DFT results

| compound | space group | case | experiment | theory | remark | result |
|---|---|---|---|---|---|---|
| Ga3 La1 Pd2 | No. 191 | +2.4% (10-10) biaxial strain | - | PBE | - | computed energy band gap 0.00 eV |
| Na2CuF4 | P21/c | - | - | PBE | doubtful | electron effective mass 4.89 m_e |
| nitratine (NaNO3) | No. 167 | -0.5% [11-20] uniaxial strain | - | r²SCAN | - | energy relative to the unstrained structure 0.057 meV atom⁻¹; σ (uniaxial, tension positive) -0.223 GPa |
| ordered AlP0.25As0.5Sb0.25 | No. 25 | - | - | PET-MAD-S 1.6 (machine-learned potential) | - | compression modulus 64 GPa |
| ScZn3Ag4 | Im-3m | - | - | PET-MAD-S 1.6 (machine-learned potential) | - | ΔE_f -0.04 eV atom⁻¹ |
| C4 Ir4 Sr1 Y1 | No. 22 | - | - | revPBE | - | average volume per atom 14.7 Å³ per atom |
| Mn2 Ni5 Pt1 | No. 47 | ε = +2% along [100], all other strain components zero | - | PBEsol | - | DOS near E_F (about ±0.2 eV) 1.049 states/eV per atom; spin polarization near the Fermi level 10.49 %; max. atomic spin moment m_s 3.166 μ_B; energy relative to the unstrained structure 3.501 meV atom⁻¹; σ (uniaxial, tension positive) 5.741 GPa |
| KZnCrF6 | Imma | - | - | r²SCAN | - | net spin moment 0.33 μB/atom |
| C5 Si3 Ti2 | No. 156 | - | - | PBE | - | average volume per atom 11.6 Å³ per atom |
| MoSTe | P63mc | - | - | r²SCAN+D3(BJ)-ATM+SOC | - | isotropic shear modulus μ (Hill approximation) 35.41 GPa; aggregate Young's modulus Y (VRH) 85.67 GPa; second-order elastic constant C11 173.2 GPa; second-order elastic constant C12 40.95 GPa; second-order elastic constant C13 11.61 GPa |
| ordered Sc0.5Al0.5N | No. 166 | +2% (11-20) biaxial strain | - | GW (G₀W₀@PBE) | - | computed min. direct gap 3.786 eV |
| N2 Si1 Zn1 | No. 160 | - | - | LDA | - | average volume per atom 10.1 Å³ per atom |
| Hf1 O8 Ti2 V1 | No. 35 | +1% (100) biaxial strain | - | optB86b-vdW | - | net spin moment 0.08 μB/atom |
| Mg1 O4 Pt1 Ti1 | No. 74 | - | - | MACE-MPA-0 (machine-learned potential) | - | average volume per atom 12.1 Å³ per atom |
| Pd2Zn3 | P4/mmm | - | - | PBE | - | computed energy band gap 0.00 eV |
| C3 Si2 Ti1 | No. 119 | - | - | PBE | - | lattice parameter a 3.165 Å; length of lattice vector c 13.67 Å; mass per unit volume 3.397 g/cm^3; average nearest-neighbor distance 1.927 Å; shortest Ti–X distance (X in the first shell) 2.028 Å; longest center-to-vertex distance in the Ti coordination polyhedron 2.028 Å |
| B1 In1 Sb2 | No. 115 | +3% [001] uniaxial strain | - | PBEsol | doubtful | DOS near E_F (about ±0.2 eV) 0.178 states/eV per atom |
| Te-I | - | - | a = 4.45, c = 5.88 Å (A8), density = 6.24 g/cm³ (hexagonal (trigonal symmetry), 298 K) | PBEsol | - | lattice parameter a 4.314 Å; length of lattice vector c 5.962 Å; mass per unit volume 6.616 g/cm^3; average nearest-neighbor distance 2.912 Å |
| B6 P1 | No. 166 | -0.5% [0001] uniaxial strain | unstrained B6 P1 (rhombohedral, R-3m): density = 2.6 g/cm³; unstrained B6 P1 (boron carbide type, R-3m): a = 5.984, c = 11.85 Å (300 K, X-ray diffraction) | PBE | - | lattice parameter a 5.997 Å; length of lattice vector c 11.79 Å; mass per unit volume 2.600 g/cm^3; average nearest-neighbor distance 1.767 Å; shortest B–X distance (X in the first shell) 1.735 Å; longest center-to-vertex distance in the B coordination polyhedron 1.917 Å |
| Hf1 O8 Si1 Ti2 | No. 47 | 7.5 GPa | - | PBEsol | - | average volume per atom 10.0 Å³ per atom |
| Al2 Nb3 W3 | No. 155 | - | - | PBEsol | - | computed energy band gap 0.00 eV |
| Ba1 Ga5 | No. 191 | - | - | MACE-MPA-0 (machine-learned potential) | - | compression modulus 40 GPa |
| K3ZnCl5 | I4/mcm | - | - | PET-OMat-S (machine-learned potential) | - | average volume per atom 29.5 Å³ per atom |
| ordered HfBr1.5Cl1.5 | No. 8 | - | - | optB88-vdW | - | computed energy band gap 0.00 eV |